Calculated properties

CaP3NOF18 in P3
functional: HSE06 hybrid DFT
calculated minimum direct band gap: 5.09 eV